DFT results

Ta₄NbRu₃ in No. 123
functional: DFT-r2SCAN
modulus of rigidity: 101 GPa
E: 267 GPa
Poisson's ratio: 0.32
density ρ: 14.4 g/cm^3
bulk modulus −V(∂P/∂V): 253 GPa
universal anisotropy index A^U: 0.07

Sr₂SnSbAs in No. 11
functional: r2SCAN+rVV10
modulus of rigidity: 14.7 GPa
E: 38.6 GPa
Poisson's ratio: 0.31
density ρ: 4.79 g/cm^3
bulk modulus −V(∂P/∂V): 33.8 GPa
universal anisotropy index A^U: 0.79

Co2Si-type Pd₂Sn
functional: DFT-r2SCAN
modulus of rigidity: 22.0 GPa
E: 62.8 GPa
Poisson's ratio: 0.43
density ρ: 10.9 g/cm^3
bulk modulus −V(∂P/∂V): 141 GPa
universal anisotropy index A^U: 1.9
measured: density = 11.08 g/cm³ (paolovite, calculated from cell, X-ray)

CaLaMnSnO₆ in No. 1
functional: r2SCAN+U
modulus of rigidity: 74.2 GPa
E: 192 GPa
Poisson's ratio: 0.29
density ρ: 5.97 g/cm^3
bulk modulus −V(∂P/∂V): 154 GPa
universal anisotropy index A^U: 0.24